Simulation summary

TiV4Nb [F-43m] | DFT (r2SCAN) | density of states N(E) averaged over approximately E_F ± 0.2 eV 1.947 states/eV per atom
SrMnZnAs [P4/nmm] | HISS | density of states N(E) averaged over approximately E_F ± 0.2 eV 0.354 states/eV per atom | spin polarisation near the Fermi level -36.10 % | largest local spin magnetic moment μ_spin 4.495 μB